First-principles data

1. CH3CH2CH3(a) → CH3CH2CH2(a) + H(a) on the Rh(100) facet: optB88-vdW//rev-vdW-DF2 (remark: the same calculation in rev-vdW-DF2 missed its lab check) forward activation barrier from the adsorbed reactant 0.55 eV, transition-state energy referenced to the vapor-phase reactant 0.04 eV
2. conversion of adsorbed BH3 to adsorbed BH2 plus adsorbed hydrogen on Ru(0001) covered beforehand by 1.3 hfac per nm², 1.59 nm² cell, hfac: hexafluoroacetylacetonate: RPBE//rev-vdW-DF2 forward activation barrier from the adsorbed reactant 0.34 eV, reverse reaction barrier with respect to separately adsorbed products 0.19 eV
3. dissociation of one (CH3)3CN ligand from adsorbed Mo((CH3)3CN)2(N(CH3)2)2, giving Mo((CH3)3CN)(N(CH3)2)2* and (CH3)3CN*, on Mo(110) at a CO precoverage of 9.1 nm⁻², simulation cell of 1.75 nm² in the surface plane: rev-vdW-DF2 (remark: this method missed its lab check on clean surfaces' barriers; the barrier may be far too high, as the path may not begin at the reactant's lowest pose; the layer rearranges into a higher form than its reference, and a lower one may exist; only an estimate, as no saddle converged) forward activation barrier from the adsorbed reactant 3.16 eV, transition-state energy referenced to the vapor-phase reactant 1.93 eV